According to DFT (r2SCAN), Ca1 La1 Li5 Te2 in No. 129 (spin-unpolarized) has a theoretical density of 3.14 g/cm³, an E_coh per atom of 2.82 eV atom⁻¹ and an electronic DOS g(EF) of 0.317 per eV per atom. According to DFT (r2SCAN), C4 Si19 in No. 217 has a theoretical density of 2.41 g/cm³, an E_hull (compound itself excluded from the hull) of 332 meV per atom, an E_coh per atom of 4.95 eV atom⁻¹ and an electronic DOS g(EF) of 0.03 per eV per atom. At the DFT (r2SCAN) level, Li4Cu3Ge2C6 in P-3m1 shows a theoretical density of 3.69 g/cm³, an E_hull (compound itself excluded from the hull) of 64 meV per atom, an E_coh per atom of 4.87 eV atom⁻¹ and an electronic DOS g(EF) of 0.12 per eV per atom. According to r2SCAN+rVV10, RbK2AgAl4O8 in P212121 has a theoretical density of 3.80 g/cm³, an E_hull (compound itself excluded from the hull) of 40 meV per atom and an E_coh per atom of 5.38 eV atom⁻¹. At the DFT (r2SCAN) level, boron trioxide (B₂O₃) in No. 152 shows a theoretical density of 1.14 g/cm³, an E_hull (compound itself excluded from the hull) of 42 meV per atom and an E_coh per atom of 6.68 eV atom⁻¹. When B2O3 (amorphous) is measured, the density is 1.81 g/cm³ (quenched glass). When B2O3 (phase not stated) is measured, the cohesive energy is 6.467 eV per atom (heats of formation). According to DFT (r2SCAN), Ir1 Mo1 Pt1 in No. 44 has a theoretical density of 17.99 g/cm³, an E_coh per atom of 6.45 eV atom⁻¹ and an electronic DOS g(EF) of 0.606 per eV per atom. At the r2SCAN+rVV10 level, ullmannite-type IrSbS shows a theoretical density of 10.37 g/cm³, an E_hull (compound itself excluded from the hull) of -119 meV per atom and an E_coh per atom of 5.09 eV atom⁻¹. As measured, it has a density of 10.45 g/cm³ (pyrite type, 298 K, ordered, X-ray density). According to DFT (PBEsol), Bi1 Sb1 Th1 in No. 139 has a theoretical density of 10.41 g/cm³, an E_hull (compound itself excluded from the hull) of 28 meV per atom and an electronic DOS g(EF) of 0.33 per eV per atom. According to optB86b-vdW, Bi2 O1 Se2 in No. 129 has a theoretical density of 8.12 g/cm³ and an E_hull (compound itself excluded from the hull) of 36 meV per atom. According to optB86b-vdW, Al3 Ga1 Zn2 in No. 194 has a theoretical density of 4.82 g/cm³, an E_hull (compound itself excluded from the hull) of 20 meV per atom and an electronic DOS g(EF) of 0.32 per eV per atom. At the r2SCAN+rVV10 level, In1 Mg1 Nb1 Ru1 in No. 216 shows a theoretical density of 8.28 g/cm³, an E_hull (compound itself excluded from the hull) of 73 meV per atom and an E_coh per atom of 4.66 eV atom⁻¹. At the DFT (r2SCAN) level, Ga1 In1 Li2 P4 Zn2 in No. 25 shows a theoretical density of 4.07 g/cm³, an E_hull (compound itself excluded from the hull) of 36 meV per atom and an E_coh per atom of 3.03 eV atom⁻¹.